DFT results

rutile SnO2 [P42/mnm], Y on Sn's site, with the pure elements as reservoirs; rev-vdW-DF2 with HSE06 band edges (remark: not checked against measurements); formation energy with the Fermi level at midgap -2.58 eV; most stable charge state with the Fermi level at midgap -1 e
c-indium oxide, Ni substitutional on In (NiIn), on the 8a site with 6 O neighbours at a mean 2.18 Å, with the pure elements as reservoirs; r2SCAN with HSE06 band edges (remark: not checked against measurements); formation energy with the Fermi level at midgap 2.43 eV; most stable charge state with the Fermi level at midgap 1 e
hexagonal gallium nitride, Sb substitutional on Ga (SbGa), with the pure elements as reservoirs; r2SCAN with HSE06 band edges (remark: not checked against measurements); formation energy with the Fermi level at midgap 3.02 eV; most stable charge state with the Fermi level at midgap 2 e
2H-MoSe2 [P63/mmc], Ga on Mo's site, with the pure elements as reservoirs; rev-vdW-DF2 with HSE06 band edges (remark: not checked against measurements); formation energy with the Fermi level at midgap 3.69 eV; most stable charge state with the Fermi level at midgap -1 e
C [Fd-3m], F on C's site, with the pure elements as reservoirs; hybrid DFT (HSE06) (remark: not checked against measurements); formation energy with the Fermi level at midgap 7.30 eV; most stable charge state with the Fermi level at midgap 0.00 e; formation energy E_f of the defect with charge +1 for a Fermi level at the top of the valence band 6.12 eV; formation energy E_f of the defect with charge 0 for a Fermi level at the top of the valence band 7.30 eV; formation energy E_f of the defect with charge -1 for a Fermi level at the top of the valence band 10.80 eV
LiNbO3-type lithium tantalate, Na substitutional on Ta (NaTa), with the pure elements as reservoirs; r2SCAN with HSE06 band edges (remark: not checked against measurements); formation energy with the Fermi level at midgap 8.98 eV; most stable charge state with the Fermi level at midgap -4 e
inverse spinel zinc orthostannate [P4122, No. 91], H substitutional on O (HO), on the 8d site with 3 Zn + 1 Sn neighbours at a mean 2.04 Å, with the pure elements as reservoirs; rev-vdW-DF2 with HSE06 band edges (remark: not checked against measurements); formation energy with the Fermi level at midgap 2.52 eV; most stable charge state with the Fermi level at midgap 1 e
zinc-blende GaAs [F-43m], Br on As's site, with the pure elements as reservoirs; hybrid DFT (HSE06) (remark: not checked against measurements); formation energy with the Fermi level at midgap 1.18 eV; most stable charge state with the Fermi level at midgap 2 e; formation energy E_f of the defect with charge +2 for a Fermi level at the top of the valence band -0.18 eV
zinc blende cadmium sulfide [F-43m, No. 216], interstitial As (As_i), with the pure elements as reservoirs; r2SCAN with HSE06 band edges (remark: a lower state may be missing; not checked against measurements); formation energy with the Fermi level at midgap 2.57 eV; most stable charge state with the Fermi level at midgap 1 e
yttrium aluminum garnet (YAG), interstitial P (P_i), with the pure elements as reservoirs; hybrid DFT (HSE06) (remark: a lower state may be missing; not checked against measurements); formation energy with the Fermi level at midgap 4.11 eV; most stable charge state with the Fermi level at midgap 3 e; formation energy E_f of the defect with charge +3 for a Fermi level at the top of the valence band -5.33 eV; formation energy E_f of the defect with charge +1 for a Fermi level at the top of the valence band 2.69 eV; formation energy E_f of the defect with charge -1 for a Fermi level at the top of the valence band 11.45 eV
α-GeTe [R3m], interstitial Pt, with the pure elements as reservoirs; hybrid DFT (HSE06) (remark: a lower state may be missing; a hybrid suits this metal reservoir poorly; not checked against measurements); formation energy with the Fermi level at midgap 0.31 eV; most stable charge state with the Fermi level at midgap 0.00 e; formation energy E_f of the defect with charge 0 for a Fermi level at the top of the valence band 0.31 eV
sinoite (disilicon dinitride oxide), In substitutional on Si (InSi), with the pure elements as reservoirs; rev-vdW-DF2 with HSE06 band edges (remark: not converged with the cell's size; not checked against measurements); formation energy with the Fermi level at midgap 4.23 eV; most stable charge state with the Fermi level at midgap -1 e
ordered ZnSe0.25S0.75 [P-43m, No. 215], Sb substitutional on Se (SbSe), an ordered alloy, with the pure elements as reservoirs; rev-vdW-DF2 with HSE06 band edges (remark: not checked against measurements); formation energy with the Fermi level at midgap 2.85 eV; most stable charge state with the Fermi level at midgap -1 e
tetragonal hafnium oxide, Ca substitutional on Hf (CaHf), with the pure elements as reservoirs; rev-vdW-DF2 with HSE06 band edges (remark: not checked against measurements); formation energy with the Fermi level at midgap 2.14 eV; most stable charge state with the Fermi level at midgap -2 e
3C-SiC [F-43m], In on Si's site, with the pure elements as reservoirs; r2SCAN with HSE06 band edges (remark: not checked against measurements); formation energy with the Fermi level at midgap 4.27 eV; most stable charge state with the Fermi level at midgap -1 e
monoclinic zirconia [P21/c, No. 14], interstitial Si (Si_i), with the pure elements as reservoirs; r2SCAN with HSE06 band edges (remark: a lower state may be missing; an unsure finite-size correction; not checked against measurements); formation energy with the Fermi level at midgap -0.28 eV; most stable charge state with the Fermi level at midgap 4 e
ordered In0.125Al0.875N [Cm, No. 8], interstitial O (O_i), an ordered alloy, with the pure elements as reservoirs; rev-vdW-DF2 with HSE06 band edges (remark: a lower state may be missing; not checked against measurements); formation energy with the Fermi level at midgap 0.73 eV; most stable charge state with the Fermi level at midgap 0.00 e
tungstenite (tungsten disulfide) [P63/mmc, No. 194], Bi substitutional on S (BiS), with the pure elements as reservoirs; hybrid DFT (HSE06) (remark: not checked against measurements); formation energy with the Fermi level at midgap 2.72 eV; most stable charge state with the Fermi level at midgap -1 e; formation energy E_f of the defect with charge 0 for a Fermi level at the top of the valence band 3.31 eV; formation energy E_f of the defect with charge -1 for a Fermi level at the top of the valence band 3.51 eV
beta-silicon nitride, interstitial Ag (Ag_i), with the pure elements as reservoirs; rev-vdW-DF2 with HSE06 band edges (remark: a lower state may be missing; not checked against measurements); formation energy with the Fermi level at midgap 3.03 eV; most stable charge state with the Fermi level at midgap 1 e
zinc blende indium arsenide [F-43m, No. 216], interstitial Ar (Ar_i), with the pure elements as reservoirs; r2SCAN+rVV10 with HSE06 band edges (remark: a lower state may be missing; not checked against measurements); formation energy with the Fermi level at midgap 3.03 eV; most stable charge state with the Fermi level at midgap 0.00 e
rhombohedral bismuth telluride, Ga substitutional on Bi (GaBi), with the pure elements as reservoirs; rev-vdW-DF2 with HSE06 band edges (remark: not checked against measurements); formation energy with the Fermi level at midgap 0.41 eV; most stable charge state with the Fermi level at midgap 0.00 e
AlSb [F-43m], Cl on Sb's site, in the growth that favours it most, with chemical potentials relative to the elements of -2.47 eV for Cl and -0.48 eV for Sb; r2SCAN+rVV10 with HSE06 band edges (remark: not checked against measurements); formation energy with the Fermi level at midgap 2.74 eV
ordered Ga0.125Al0.875N [Cm, No. 8], In substitutional on Ga (InGa), an ordered alloy, with the pure elements as reservoirs; hybrid DFT (HSE06) (remark: not checked against measurements); formation energy with the Fermi level at midgap 1.87 eV; most stable charge state with the Fermi level at midgap 0.00 e; formation energy E_f of the defect with charge 0 for a Fermi level at the top of the valence band 1.87 eV
indium gallium zinc oxide (ZnInGaO4) [R3m, No. 160], Hf substitutional on Ga (HfGa), with the pure elements as reservoirs; hybrid DFT (HSE06) (remark: a hybrid suits this metal reservoir poorly; not checked against measurements); formation energy with the Fermi level at midgap -4.80 eV; most stable charge state with the Fermi level at midgap 1 e; formation energy E_f of the defect with charge +1 for a Fermi level at the top of the valence band -6.32 eV